Computed values

r2SCAN meta-GGA gives orthorhombic thallium titanyl phosphate [Pna2_1] an E_hull of 0.0 meV atom⁻¹, a cohesive energy E_c of 5.61 eV/atom, a D_calc of 5.42 g/cm3 and a formation energy with SOC of -2.543 eV/atom. In the lab, it shows a density of 5.41 g/cm³ (single crystal).
r²SCAN+rVV10 gives monoclinic ThSe2Br2 [C2/m] an elastic stiffness C44 of 8.3 GPa, an elastic stiffness C55 of 4.6 GPa, an elastic stiffness C66 of 15.6 GPa, an elastic stiffness C15 of -1.2 GPa, an elastic stiffness C25 of -1.2 GPa and an elastic stiffness C35 of -2.0 GPa.
r2SCAN meta-GGA gives tetragonal MnCuAl intermetallic [P4/nmm] a colour parameter L* of 80, a CIELAB a* of 0.00, a colour coordinate b* of 7 and a C* (CIELAB color) of 7.
r2SCAN meta-GGA predicts that monoclinic Li2CeYSe4 (lithium cerium yttrium selenide) [P2/m] has an average volume per atom of 24 Å³ per atom.
r2SCAN meta-GGA gives Zr2MnSi2 [P4/mbm] a real permittivity ε′ at 633 nm of 3.9 and an ε″(633 nm) of 18.
r2SCAN meta-GGA gives Ti2Nb3Al4 [C2/m] an imaginary part of the interband dielectric function at 0.5 eV of 69, an imaginary part of the interband dielectric function at 0.75 eV of 51, an imaginary part of the interband dielectric function at 1 eV of 48, an imaginary part of the interband dielectric function at 1.25 eV of 38, an imaginary part of the interband dielectric function at 1.5 eV of 30 and an imaginary part of the interband dielectric function at 2 eV of 22.
r²SCAN+SOC predicts that CaCrGe3 [P63/mmc] has a magnetic anisotropy energy density of 0.28 MJ/m³ and a magneto-crystalline anisotropy energy E_MCA of 0.16 meV per magnetic atom.
r²SCAN+rVV10 shifted to the HSE06 gap predicts that monoclinic C4H6CuN8 [P2_1/c] has a static refractive index n(0) of 1.71, a clamped-ion dielectric permittivity ε(∞) of 2.92, a n(589 nm) of 1.74, a birefringence Δn at long wavelengths of 0.453, a birefringence at a wavelength of 589 nm of 0.488 and a V_d of 35.
r²SCAN+U shifted to the HSE06 gap predicts that cubic ZnCoAl4O8 (zinc cobalt aluminum oxide) [F-43m] has an energy at which direct absorption first reaches 10 per micrometre of 6.13 eV, an α_dir(589 nm) of 0.00 per μm and a maximum theoretical PV efficiency for a 0.5-micrometer-thick absorber (direct absorption only) of 0.0 %.
r2SCAN meta-GGA gives tetragonal BaMgCuAs2 (barium magnesium copper arsenide) [I-4m2] a Ba 5p orbital occupancy per atom of 6.0, a centroid of the occupied Ba 5p PDOS (E_F = 0) of -13.48 eV, a Cu 3d orbital occupancy per atom of 9.8, a centroid of the occupied Cu 3d PDOS (E_F = 0) of -2.56 eV, an As 4s orbital occupancy per atom of 1.8 and a centroid of the occupied As 4s PDOS (E_F = 0) of -10.43 eV.
r2SCAN meta-GGA predicts that cubic MnCoNiIn intermetallic [F-43m] has a Fermi-level density of states of 0.32 per eV per atom.
r2SCAN meta-GGA predicts that orthorhombic La2Rh2Au intermetallic [Cmmm] (remark: metallic, and in good metals electrons carry most of the heat) has an electronic thermal conductivity from the Wiedemann–Franz law at room temperature of 15 W m-1 K-1, a Pugh ratio (K/G) of 4.74, a v_l of 3.23 km/s, a shear sound velocity of 1.31 km/s, a v_m of 1.48 km/s, a Debye temperature T_D of 155 K and a minimum phonon thermal conductivity of 0.40 W m-1 K-1.
r²SCAN+rVV10 gives Gd(NO3)3·6H2O [P-1] a N 2p orbital occupancy per atom of 1.8, a nitrogen 2p band centre (filled states only, valence band top at zero) of -7.61 eV, a H 1s orbital occupancy per atom of 0.4, a hydrogen 1s band centre (filled states only, valence band top at zero) of -6.63 eV, a Gd 5d orbital occupancy per atom of 1.1 and a gadolinium 5d band centre (filled states only, valence band top at zero) of -3.61 eV.
r²SCAN+rVV10 predicts that orthorhombic BaAg2HfS4 (barium silver hafnium sulfide) [I222] has an EFG V_zz (Ag) of -14.7 ×10²¹ V/m², an asymmetry parameter η of the Ag EFG tensor of 0.37, an EFG V_zz (Ba) of -3.75 ×10²¹ V/m², an asymmetry parameter η of the Ba EFG tensor of 0.81, a magnitude of the Ba quadrupole coupling constant of 21.4 MHz and a highest Ba NQR frequency of 11.8 MHz.
r2SCAN meta-GGA predicts that orthorhombic La2Au2Ge3 (lanthanum gold germanide) [Cmcm] has a C_abs/V of a small sphere in water (400–700 nm) of 13 μm²/μm³ and a C_abs/V of a small sphere in water (700–1350 nm) of 4.9 μm²/μm³.
r2SCAN meta-GGA predicts that LaRuGa6 [P4/mmm] has an E_f of -0.5 eV/atom.
HSE06 hybrid DFT gives K3Ac2PuO6 [C2/m] a computed electronic band gap of 2.4 eV.
r2SCAN meta-GGA gives tetragonal Ca5Sn3 intermetallic [I4/mcm] a μ_0M_s of 0.028 T and a DOS spin polarization at E_F of -34 %.
r²SCAN+rVV10 predicts that monoclinic Cs3Rb2KH6 (cesium rubidium potassium hydride) [C2/m] has a computed direct band gap of 2.80 eV.
r²SCAN shifted to the HSE06 gap predicts that orthorhombic IrGeP [Pmn2_1] has a computed offset of the absorption onset above the band gap of 0.64 eV, an energy at which direct absorption first reaches 10 per micrometre of 1.42 eV, an α_dir(589 nm) of 17 per μm and a maximum theoretical PV efficiency for a 0.5-micrometer-thick absorber (direct absorption only) of 8.7 %.
r2SCAN meta-GGA predicts that trigonal Sr6RhPt2 intermetallic [P-31m] has an elastic stiffness C11 of 48.1 GPa, an elastic stiffness C12 of 21.9 GPa, an elastic stiffness C13 of 23.4 GPa, an elastic stiffness C33 of 48.3 GPa, an elastic stiffness C44 of 16.9 GPa and an elastic stiffness C15 of -3.6 GPa.
r2SCAN meta-GGA gives orthorhombic Bi2TiO5 (bismuth titanium oxide) [Cmc2_1] a valence-band separation E_v1 − E_v2 of 0.13 eV.
r²SCAN+rVV10 gives triclinic C2H6OSe [P-1] an effective mass of electrons at an angle of 24° to the crystallographic a axis of 0.66 mₑ, an electron effective mass m_e* at 16° to [110] of 0.80 mₑ and an electron m* at 7° relative to the c axis of 1.9 mₑ.
r2SCAN meta-GGA predicts that orthorhombic Sr3Pd2Sn3 intermetallic [Cmcm] has a worst-axis ρ_0λ of 30.3 ×10⁻¹⁶ Ω m².
r2SCAN meta-GGA predicts that monoclinic GdBiO4 (gadolinium bismuth oxide) [C2/c] has an elastic stiffness C44 of 52.3 GPa, an elastic stiffness C55 of 79.0 GPa, an elastic stiffness C66 of 49.8 GPa, an elastic stiffness C15 of 7.7 GPa, an elastic stiffness C25 of -4.0 GPa and an elastic stiffness C35 of -27.8 GPa.
r2SCAN meta-GGA predicts that trigonal YScNi2Ga2 intermetallic [P-3m1] has a shear modulus of 43.6 GPa, an E of 115 GPa, a Poisson's ratio σ of 0.32, a D_calc of 6.35 g/cm3, a bulk modulus −V(∂P/∂V) of 100 GPa and an A_U of 0.28.
r2SCAN meta-GGA gives Ti3NbFe4 [P4/mmm] a ⟨V_Bader⟩(Ti) of 10.3 Å3, a ⟨V_Bader⟩(Nb) of 14.4 Å3 and a ⟨V_Bader⟩(Fe) of 16.4 Å3.
r2SCAN meta-GGA gives rhombohedral Tm6RuO12 (thulium ruthenium oxide) [R-3] an average volume per atom of 13 Å³ per atom.
r2SCAN meta-GGA predicts that trigonal CaMn2As2 (calcium manganese arsenide) [P-3m1] has a shear modulus of 39.7 GPa, an E of 97.1 GPa, a Poisson's ratio σ of 0.22, a D_calc of 4.62 g/cm3, a bulk modulus −V(∂P/∂V) of 58.4 GPa and an A_U of 0.13.
r2SCAN meta-GGA predicts that cubic Na4SrHg3F12 (sodium strontium mercury fluoride) [Im-3] has a computed electronic band gap of 2.7 eV.
r2SCAN meta-GGA gives orthorhombic Mg14NiZn intermetallic [Amm2] a ⟨V_Bader⟩(Mg) of 13.3 Å3, a ⟨V_Bader⟩(Ni) of 48.0 Å3 and a ⟨V_Bader⟩(Zn) of 42.2 Å3.
r²SCAN+rVV10 predicts that monoclinic Rb3PaPu2Se6 (rubidium protactinium plutonium selenide) [C2/m] has a Rb 4p orbital occupancy per atom of 6.0, a centroid of the occupied Rb 4p PDOS (E_F = 0) of -12.54 eV, a Pa 6d orbital occupancy per atom of 2.4, a Pa 5f orbital occupancy per atom of 1.8, a centroid of the occupied Pa 5f PDOS (E_F = 0) of -1.39 eV and a Pu 6d orbital occupancy per atom of 1.8.